Calculated properties

1. transition state of the gas-phase protolysis TaH3Cp2 + N2H4 → TaH3(NH2NH)Cp + CpH, singlet path: ωB97X-D3(BJ) bond-forming H···C distance 1.31 Å, forming-bond H-C Mayer BO 0.59
2. bare (1-102)-oriented α-Al₂O₃ substrate, ordered monolayer of the phosphonic acid C6H7O3P (R-PO(OH)2 → RPO3H* + H*, R = phenyl, H* on a surface anion), 4.11 molecules per nm², 2 per cell: r2SCAN+rVV10 on rev-vdW-DF2 geometries (remark: this kind of calculation missed its lab check; such changes were mostly too negative; protons moved, so the layer isn't quite the equation's product) ΔΦ (vacuum level shift, no band bending) -0.71 eV
3. structurally amorphous Ti₃₆Si₅₄C₁₀, melt-quenched: DFT-PBEsol (remark: some light atoms bonded to each other; a learned potential made the glass) density 4.01 g/cm^3
4. slab model of the monoclinic Hf₀.₅Zr₀.₅O₂ (111) surface (P21/c, free-standing, 6 cation layers), Hf and Zr in alternate planes, bare, doped with 2 Y for Hf and 1 O vacancy per 49 Å² cell, dopants in the second cation layer: LDA on r2SCAN+rVV10 geometries (remark: the same calculation in r2SCAN+rVV10 missed its lab check) energy of segregation from the film centre (negative if exothermic) -0.561 eV per Y
5. gas-phase dissociative electron attachment e⁻ + Ga(OH)(Me-amd)2 → Ga(Me-amd)2 + OH⁻, Me-amd: N,N'-dimethylacetamidinato: PBE0-D3(BJ)//ωB97X-D3(BJ) (remark: not checked against measurements) reaction threshold energy from thermochemistry at 0 K 2.87 eV
6. α-cristobalite SiO2(101) with 4.9 single silanols per nm², reaction O-Zr(NEtMe)2(OH)* + H2O → O-Zr(NEtMe)(OH)2* + HNEtMe (co-reactant's ligand exchange; following O-H* + Zr(NEtMe)4 → O-Zr(NEtMe)3* + HNEtMe and then O-Zr(NEtMe)3* + H2O → O-Zr(NEtMe)2(OH)* + HNEtMe; the grafted Zr is bonded to one O and one OH of the surface), 1.63 nm² cell: transition-state theory on HSE06-D3(BJ)//r2SCAN+rVV10 (remark: r2SCAN+rVV10 missed its lab check on barriers) log10(r/s⁻¹) per free site from the gas at 1 Torr and 400 °C 4.5, log10 of the first-order rate constant in s⁻¹ for barrier crossing from the adsorbed state at 100 °C 7.8, log10 of the first-order rate constant in s⁻¹ for barrier crossing from the adsorbed state at 200 °C 8.6, log10 of the first-order rate constant in s⁻¹ for barrier crossing from the adsorbed state at 300 °C 9.2, log10 of the first-order rate constant in s⁻¹ for barrier crossing from the adsorbed state at 400 °C 9.5
7. β-Si₃N₄ (0001) covered by 6.0 F and 6.0 NH per square nanometre, N atom (in C6H18N3Zr; bonded to 2 C and Zr; one of 3 alike) of reacted Zr(NMe2)4 (split into C6H18FN3Zr (with F from the slab, with no bond to the surface) and C2H6N (on Si)), coverage 0.67 per nm²: HSE06 ΔSCF on r2SCAN+rVV10 geometries (remark: not checked against measurements; other products may be lower) N 1s core-level shift relative to N bonded to 2 C and Zr in gas-phase Zr(NMe2)4 0.44 eV
8. bare Al(111), N atom (in NH2; bonded to 2 H, and to 2 Al of the surface) of the adsorbed product of the step NH3 → NH2* + H* (NH3 dissociates at a bond to H), coverage 0.91 per nm²: r2SCAN ΔSCF on r2SCAN+rVV10 geometries (remark: its lab check passed, but had no case like this; the product may have lower forms) N 1s BE (vs. EF, one-point calibration to experiment) 398.57 eV